In-Ga-O in the amorphous phase (In:Ga at. ratio 2:1), O atom (bonded to 4 In; 3.52 Å from the defect) at interstitial H (charge +1; as a hydroxyl; nearest metals In at 2.5 Å, In at 2.7 Å, In at 2.7 Å, In at 2.8 Å and In at 2.9 Å)
functional: HSE06 on r²SCAN geometries
remark: such values missed their lab check; a learned potential made the glass
¹⁷O QCC (C_Q): -3.85 MHz

a-InGaZnO (In:Ga:Zn = 1:2:1), O atom (bonded to 3 Ga; 3.64 Å from the defect) at an O vacancy holding one H (charge -1; as H on metal; the missing O was bonded to 1 In, 1 Ga and 1 Zn; nearest metals Ga at 1.8 Å, Zn at 2.1 Å, In at 2.6 Å, Zn at 3.0 Å and Ga at 3.2 Å)
functional: DFT-r2SCAN
remark: such values missed their lab check; a learned potential made the glass; it may ionize in a larger cell; metals trap two of the electrons, and in HSE06 such forms are almost never as stable as charge +1
¹⁷O QCC (C_Q): 5.37 MHz
electric-field-gradient (EFG) asymmetry η: 0.55